DFT results

Q: What does HSE give for Ta4Cu2O11 (space group No. 15) (temperature: 300)?
A: The directionally averaged lattice thermal conductivity κL of the isotopically pure crystal at 300 K from the HSE06 phonon BTE is 2.64 W/mK, the relative weight of the four-phonon channel in the scattering of phonons that carry heat, from HSE06-based Boltzmann transport at 300 K is 14.0 % and the MFP below which phonons contribute 50% of κ_lat at 300 K (HSE06, BTE) is 8.1 nm.

Task: estimate the HSE result for Be5CO5 (space group No. 44) (temperature: 300, grain: 20).
Answer: directionally averaged lattice thermal conductivity κL of the isotopically pure crystal at 300 K from the HSE06 phonon BTE 35.71 W/mK, relative weight of the four-phonon channel in the scattering of phonons that carry heat, from HSE06-based Boltzmann transport at 300 K 13.9 % and MFP below which phonons contribute 50% of κ_lat at 300 K (HSE06, BTE) 45.4 nm

Q: What does HSE give for Ta3TiCu3O11 (space group No. 5) (temperature: 300)?
A: The directionally averaged lattice thermal conductivity κL of the isotopically pure crystal at 300 K from the HSE06 phonon BTE is 2.08 W/mK, the relative weight of the four-phonon channel in the scattering of phonons that carry heat, from HSE06-based Boltzmann transport at 300 K is 14.1 % and the MFP below which phonons contribute 50% of κ_lat at 300 K (HSE06, BTE) is 11.7 nm.

Q: What does HSE06+D3 give for W3Mg3Si4O10S6F2 (space group No. 8) (temperature: 300)?
A: The directionally averaged lattice thermal conductivity κL of the isotopically pure crystal at 300 K from the HSE06 phonon BTE is 45.26 W/mK, the relative weight of the four-phonon channel in the scattering of phonons that carry heat, from HSE06-based Boltzmann transport at 300 K is 10.1 % and the MFP below which phonons contribute 50% of κ_lat at 300 K (HSE06, BTE) is 191.3 nm.